TlSbF6 (R-3) by r²SCAN+rVV10 => highest vibration at Γ, without the longitudinal shift 631 cm⁻¹, strongest Raman line between 120 and 400 cm⁻¹ 284 cm⁻¹, scattering efficiency of the strongest Raman line between 120 and 400 cm⁻¹ 26.3 10⁻⁹ per cm and steradian, scattering efficiency of all the Raman lines between 120 and 400 cm⁻¹, longitudinal ones aside 49.0 10⁻⁹ per cm and steradian, share of the strongest Raman line between 120 and 400 cm⁻¹ in the spectrum's area 10 %
LaAu$_2$Cd$_3$ (No. 191) by r2SCAN meta-GGA => highest vibration at Γ, without the longitudinal shift 195 cm⁻¹, lowest optical vibration 27 cm⁻¹, frequency of La in step with its own copies 82 cm⁻¹